Simulation summary

## WLa2O6 (P212121), absolute temperature 600 K
r²SCAN results
lattice thermal conductivity: 1.5 W/(m·K)
lattice thermal conductivity κ_pure of isotopically pure material: 1.5 W/(m·K)
lattice thermal conductivity κ_L for 100 nm grains: 1.3 W/(m·K)
lattice thermal diffusivity α_L: 0.57 mm²/s
volumetric heat capacity at constant volume: 2.61 MJ/(m³ K)
anharmonic phonon line width in % of frequency (heat-capacity-weighted average): 6.1